quartz (SiO2) in P3_221, trigonal, nitrogen dopant on an oxygen site (NO), charge +1, C1 symmetry, local vibrational mode: the only one, an asymmetric Si-N-Si stretch, in a phonon gap | HSE06 at r2SCAN's lattice (remark: its lab check passed, but had no case like this; may lie within the host's longitudinal optical band) | harmonic wavenumber 874 cm-1
diamond cubic Si in Fd-3m, cubic, nitrogen-selenium pair (N_i–Se_Si), charge +1, Cs symmetry, local vibrational mode: the highest of 3 | RPBE at r2SCAN's lattice | harmonic wavenumber (64-site cell, one k-point) 1011 cm-1